Simulation summary

the reaction H2* → 2 H* on Rh(211) precovered with 2.2 acac per nm², 1.78 nm² cell, acac: acetylacetonate; RPBE//rev-vdW-DF2; reverse reaction barrier with respect to separately adsorbed products: 0.47 eV; transition-state energy relative to the gas-phase reactant: -0.03 eV
the reaction N2H4* → 2 NH2* on Mo(321) precovered with 10.8 F per nm², 1.11 nm² cell; r²SCAN+rVV10//rev-vdW-DF2 (remark: the same calculation in rev-vdW-DF2 missed its lab check on clean surfaces' barriers); reverse reaction barrier with respect to separately adsorbed products: 3.11 eV; transition-state destabilization relative to the clean surface, both energies referenced to the gas (positive = less stable): 1.25 eV
Si3H8* → SiH3SiH2SiH2* + H* step on Si-terminated NbSi2(10-12) at a N(CH3)2 precoverage of 3.9 nm⁻², slab cell with a surface area of 1.53 nm²; optB88-vdW//rev-vdW-DF2 (remark: the same calculation in rev-vdW-DF2 missed its lab check on clean surfaces' barriers; the layer rearranges into a higher form than its reference, and a lower one may exist; an adsorbate has partly split; an adsorbed state may be short-lived; the surface itself rearranges); reverse reaction barrier with respect to separately adsorbed products: 0.79 eV
Si3H8* → SiH3SiH2SiH2* + H* on Si-terminated tetragonal WSi2(112) with 14.5 preadsorbed Si atoms/nm², slab cell with a surface area of 1.24 nm²; r²SCAN+rVV10//rev-vdW-DF2 (remark: the same calculation in rev-vdW-DF2 missed its lab check on clean surfaces' barriers; the surface itself rearranges; an adsorbed state may be short-lived; the barrier may be far too high, as the path may not begin at the reactant's lowest pose; the search may have missed a lower arrangement of the layer); reverse reaction barrier with respect to separately adsorbed products: 2.03 eV